DFT results

Q: What does PBEsol + Landauer transport give for the Σ29 (730)[001] symmetric tilt grain boundary in fcc Rh (remark: the same calculation in r2SCAN missed its lab check)?
A: The specific resistance is 0.464 fΩ m², the mean electron reflection probability is 52.1 % and the Landauer conductance per area is 1.123 ×10¹⁵ S/m².

Q: What does RPBE//r2SCAN+rVV10 give for the reaction Ga* + 3 F* + HCl(g) → Ga vacancy + GaF2Cl(g) + HF(g) at a top Ga atom (originally bonded to 5 F) on GaF₃ in the amorphous phase (in-plane supercell area: 1.39 nm2) (remark: r2SCAN+rVV10 missed its lab check on which materials etch; one site of one small amorphous model)?
A: The overall reaction energy per atom removed is 1.29 eV.

Q: What does optB88-vdW//r2SCAN+rVV10 give for the reaction [C4H9S]* + RuCp2 → C5H5* + [C4H9S]Ru(C5H5) (RuCp2 = bis(cyclopentadienyl)ruthenium) at a full inhibitor layer of butanethiol (bound by BuSH → C4H9S* + ½ H2; 5.7 per nm²), less one molecule per cell, on bare ruthenium(0001) (1.57 nm² periodic slab model) (remark: not checked against measurements; includes a rearrangement of the surface; the top may be a constrained point on the way into the layer)?
A: The transition-state energy (relative to the separated reactants) is 2.04 eV.

Q: What does TASK give for oxygen-vacancy–nitrogen complex near the interface of an amorphous SiO₂ film on amorphous InGaZnO₄ (distance from interface 1 into the amorphous InGaZnO₄: 0.8 Å) (remark: one site in one model; the same calculation in HSE06 missed its lab check)?
A: The transition level above valence band of amorphous InGaZnO4 (0/-1) is 1.35 eV.